PdSc3O in I4/mcm
functional: LDA
remark: doubtful: it includes the strain energy of another functional's geometry
formation energy from the elements: -1.79 eV atom⁻¹

NiSr3O4 in R-3c
functional: GGA-PBEsol
formation energy from the elements: -2.27 eV atom⁻¹

Zn5S2SeTe2 in Cm
functional: PBEsol+D3(BJ)
formation energy from the elements: -0.48 eV atom⁻¹

MnFe2Ni in R-3m
functional: rev-vdW-DF2
remark: doubtful: it includes the strain energy of another functional's geometry
formation energy from the elements: 0.21 eV atom⁻¹

Zn5RhCa in P4/mmm
functional: r²SCAN
formation energy from the elements: -0.18 eV atom⁻¹

CdBiO2I in I4mm
functional: r²SCAN
formation energy from the elements: -1.18 eV atom⁻¹

LaNi2Ga5 in Immm
functional: SevenNet-l3i5 (machine-learned potential)
formation energy from the elements: -0.54 eV atom⁻¹

Al4PtIr3 in P4/mmm
functional: MS1
remark: doubtful: it includes the strain energy of another functional's geometry
formation energy from the elements: -1.02 eV atom⁻¹